{"compound": "3C-SiC", "space_group": "F-43m", "system": "Mg on C's site, charge +1, 1 unpaired electron, Mg relaxed off the site, like an interstitial beside a vacancy, no free-carrier scattering, 1e20 defects/cm³", "method": "r2SCAN + T-matrix and Boltzmann transport", "remark": "this method missed its lab check on dopants that give free carriers; the defect's scattering is probably a little low; leaves out scattering by the defect's spin or reorientation; may not be converged in the phonon mesh; rough, as its electronic state depends on the k-points", "lattice contribution to thermal conductivity at 300 K including boundary scattering with Lb = 20 nm [W/m·K]": 24.5, "lattice contribution to thermal conductivity at 300 K including boundary scattering with Lb = 100 nm [W/m·K]": 44.5, "lattice contribution to thermal conductivity at 300 K including boundary scattering with Lb = 1000 nm [W/m·K]": 63.6}
{"compound": "zinc telluride", "space_group": "F-43m", "system": "antimony substitutional on tellurium (Sb_Te), N_defect = 1e20 cm^-3, charge state -1, free-carrier scattering omitted", "method": "HSE06 (partly with r2SCAN force constants) + T-matrix and Boltzmann transport", "remark": "the same calculation in r2SCAN missed its lab check on dopants that give free carriers; the change in the bonds probably reaches beyond the atoms calculated", "LTC at 300 K with the defect modelled solely by its mass difference ΔM [W/m·K]": 17.9}
{"compound": "B4 zinc oxide", "system": "interstitial iron atom (Fe_i), charge state +2, 4 unpaired electrons, free-carrier scattering neglected, directionally averaged", "method": "r2SCAN + T-matrix and Boltzmann transport", "remark": "this method missed its lab check on dopants that give free carriers; the defect's scattering is probably a little low; leaves out scattering by the defect's spin or reorientation", "lattice contribution to the thermal conductivity at 300 K with 1 × 10¹⁷ defects per cm³ [W/m·K]": 48.0, "phononic thermal conductivity at 300 K with 1 × 10¹⁸ defects per cubic centimeter [W/m·K]": 47.4, "lattice thermal conductivity at 300 K for a defect concentration of 1 × 10¹⁹ cm⁻³ [W/m·K]": 42.9, "lattice contribution to the thermal conductivity at 300 K with 1 × 10²⁰ defects per cm³ [W/m·K]": 26.5, "lattice thermal conductivity at 300 K for a defect concentration of 1 × 10²¹ cm⁻³ [W/m·K]": 9.92}
{"compound": "indium gallium zinc oxide", "space_group": "R3m", "system": "sodium substitutional on indium (Na_In), ordered model, q = -2, n_def = 1×10²⁰ cm⁻³, without phonon-carrier scattering", "method": "HSE06 (partly with r2SCAN force constants) + T-matrix and Boltzmann transport", "remark": "the same calculation in r2SCAN missed its lab check on dopants that give free carriers; the defect's scattering is probably a little low; the change in the bonds probably reaches beyond the atoms calculated; the real, disordered material conducts heat much less well", "c-axis lattice thermal conductivity κL at 300 K [W/m·K]": 16.0}
{"compound": "c-boron nitride", "system": "interstitial tungsten atom (W_i), neutral charge state", "method": "HSE06 (partly with r2SCAN force constants) + T-matrix and Boltzmann transport", "remark": "the same calculation in r2SCAN missed its lab check; rough, as it's largely extrapolated to long waves; from a small supercell, whose images affect the defect strongly", "lattice thermal conductivity at 300 K for a defect concentration of 1 × 10²¹ cm⁻³ [W/m·K]": 37.6}
{"compound": "AlSb", "space_group": "F-43m", "system": "Fe on Al's site, neutral, 5 unpaired electrons", "method": "PBEsol (partly with r2SCAN force constants) + T-matrix and Boltzmann transport", "remark": "the same calculation in r2SCAN missed its lab check; leaves out scattering by the defect's spin or reorientation", "lattice contribution to the thermal conductivity at 300 K with 1 × 10¹⁷ defects per cm³ [W/m·K]": 40.7, "phononic thermal conductivity at 300 K with 1 × 10¹⁸ defects per cubic centimeter [W/m·K]": 40.5, "lattice thermal conductivity at 300 K for a defect concentration of 1 × 10¹⁹ cm⁻³ [W/m·K]": 38.3, "lattice contribution to the thermal conductivity at 300 K with 1 × 10²⁰ defects per cm³ [W/m·K]": 27.1, "lattice thermal conductivity at 300 K for a defect concentration of 1 × 10²¹ cm⁻³ [W/m·K]": 11.4}
{"compound": "MgO", "space_group": "Fm-3m", "system": "Cr on Mg's site, neutral, 4 unpaired electrons", "method": "PBEsol (partly with r2SCAN force constants) + T-matrix and Boltzmann transport", "remark": "the same calculation in r2SCAN missed its lab check; leaves out scattering by the defect's spin or reorientation; may not be converged in the phonon mesh; sensitive to a small gap between the defect's levels", "lattice contribution to the thermal conductivity at 300 K with 1 × 10¹⁷ defects per cm³ [W/m·K]": 54.2, "phononic thermal conductivity at 300 K with 1 × 10¹⁸ defects per cubic centimeter [W/m·K]": 54.1, "lattice thermal conductivity at 300 K for a defect concentration of 1 × 10¹⁹ cm⁻³ [W/m·K]": 52.6, "lattice contribution to the thermal conductivity at 300 K with 1 × 10²⁰ defects per cm³ [W/m·K]": 43.9, "lattice thermal conductivity at 300 K for a defect concentration of 1 × 10²¹ cm⁻³ [W/m·K]": 23.9}
{"compound": "bixbyite In2O3", "space_group": "Ia-3", "system": "N on O's site, charge -1, no free-carrier scattering, 1e20 defects/cm³", "method": "r2SCAN + T-matrix and Boltzmann transport", "remark": "this method missed its lab check on dopants that give free carriers; the defect's scattering is probably a little low", "LTC at 300 K with the defect modelled solely by changes in interatomic force constants [W/m·K]": 13.2}
{"compound": "m-hafnia", "system": "chromium substitutional on hafnium (Cr_Hf), q = -1, 3 unpaired spins, phonon–free-carrier scattering neglected, defect density 1×10²⁰ cm⁻³, a < b < c", "method": "PBEsol (partly with r2SCAN force constants) + T-matrix and Boltzmann transport", "remark": "the same calculation in r2SCAN missed its lab check on dopants that give free carriers; the defect's scattering is probably a little low; leaves out scattering by the defect's spin or reorientation; the host's anharmonic force constants fit less well than usual", "lattice contribution to the thermal conductivity parallel to a at 300 K [W/m·K]": 11.8, "κL along b at 300 K [W/m·K]": 13.5, "lattice thermal conductivity κL along c* at 300 K [W/m·K]": 10.2}
{"compound": "beta-Si3N4", "space_group": "P63/m", "system": "V on Si's site, charge +1, no free-carrier scattering, 1e20 defects/cm³", "method": "HSE06 (partly with r2SCAN force constants) + T-matrix and Boltzmann transport", "remark": "the same calculation in r2SCAN missed its lab check on dopants that give free carriers; the defect's scattering is probably a little low; this method makes the pure crystal's conductivity far too high", "in-plane (⊥ c) lattice thermal conductivity at 300 K [W/m·K]": 94.0, "c-axis lattice thermal conductivity κL at 300 K [W/m·K]": 186}
{"compound": "corundum (aluminum oxide)", "system": "interstitial phosphorus atom (P_i), N_defect = 1e20 cm^-3, charge state -1, free-carrier scattering omitted", "method": "r2SCAN + T-matrix and Boltzmann transport", "remark": "this method missed its lab check on dopants that give free carriers; the defect's scattering is probably a little low", "in-plane (⊥ c) lattice thermal conductivity at 300 K [W/m·K]": 24.3, "c-axis lattice thermal conductivity κL at 300 K [W/m·K]": 25.1}
{"compound": "carbon", "space_group": "Fd-3m", "system": "interstitial sodium atom (Na_i), -1 charge state, excluding phonon scattering by free carriers", "method": "PBEsol (partly with r2SCAN force constants) + T-matrix and Boltzmann transport", "remark": "the same calculation in r2SCAN missed its lab check on dopants that give free carriers; from a small supercell, whose images affect the defect strongly", "lattice contribution to the thermal conductivity at 300 K with 1 × 10¹⁷ defects per cm³ [W/m·K]": 2290, "phononic thermal conductivity at 300 K with 1 × 10¹⁸ defects per cubic centimeter [W/m·K]": 2100, "lattice thermal conductivity at 300 K for a defect concentration of 1 × 10¹⁹ cm⁻³ [W/m·K]": 1300, "lattice contribution to the thermal conductivity at 300 K with 1 × 10²⁰ defects per cm³ [W/m·K]": 481}
{"compound": "β-gallium(III) oxide", "system": "carbon substitutional on oxygen (C_O), O(3-fold) site, two fourfold-coordinated Ga neighbours, -1 charge state, 1 unpaired spin(s), no phonon scattering by free carriers, orientation-averaged", "method": "r2SCAN + T-matrix and Boltzmann transport", "remark": "this method missed its lab check on dopants that give free carriers; the defect's scattering is probably a little low; leaves out scattering by the defect's spin or reorientation", "lattice contribution to the thermal conductivity at 300 K with 1 × 10¹⁷ defects per cm³ [W/m·K]": 18.7, "phononic thermal conductivity at 300 K with 1 × 10¹⁸ defects per cubic centimeter [W/m·K]": 18.7, "lattice thermal conductivity at 300 K for a defect concentration of 1 × 10¹⁹ cm⁻³ [W/m·K]": 18.6, "lattice contribution to the thermal conductivity at 300 K with 1 × 10²⁰ defects per cm³ [W/m·K]": 17.7, "lattice thermal conductivity at 300 K for a defect concentration of 1 × 10²¹ cm⁻³ [W/m·K]": 13.3}
{"compound": "zinc blende boron arsenide", "system": "interstitial tungsten atom (W_i), neutral charge state", "method": "PBEsol (partly with r2SCAN force constants) + T-matrix and Boltzmann transport", "remark": "the same calculation in r2SCAN missed its lab check; rough, as it's largely extrapolated to long waves; from a small supercell, whose images affect the defect strongly; the force constants are rough", "lattice thermal conductivity at 300 K for a defect concentration of 1 × 10²¹ cm⁻³ [W/m·K]": 23.4}